{"formula": "AlIn2NP2", "sg": "Pm", "xc": "PBEsol", "V/N [Å^3/atom]": 19.6}
{"formula": "half-Heusler NiZnSb(110)", "case": "film thickness 8.3 Å", "xc": "PBEsol", "surface energy per unit area [J m-2]": 1.09}